Calculated properties

film of Sc3InN(100) on CaS(100) by r²SCAN+rVV10 (remark: this method failed a lab check: work of separation) -> work of interfacial separation 0.78 J/m²
S in place of P at the interface of Au(001) on InP(001), 1.43×10¹⁴ per cm² by DFT (r2SCAN) (remark: a lone dopant may differ; an idealized interface; this method failed its lab check on Si and Ge) -> n-SBH shift relative to the undoped interface -0.30 eV
film of VIr3(110) on YCrO3(100) by r²SCAN+rVV10 (remark: this method failed a lab check: work of separation) -> work of interfacial separation 2.98 J/m²
Pnma Ni2Si(001) on C2/m Pt3Si(11-1) by r²SCAN+rVV10 -> work of interfacial separation 3.65 J/m², shortest interfacial contact distance 2.21 angstrom, contact potential difference Φ(film) − Φ(substrate) -0.63 eV